DFT results

Crystal	Space group	Theory	Modulus of rigidity (Hill average) [GPa]	Modulus of elasticity (Hill average) [GPa]	Elastic stiffness c11 [GPa]	Elastic stiffness c12 [GPa]	Elastic stiffness c13 [GPa]	Elastic stiffness c33 [GPa]
LaRh2NiGa4	R-3m	PET-OMat-S (machine-learned potential)	42.34	112.1	186.7	92.29	68.05	142.3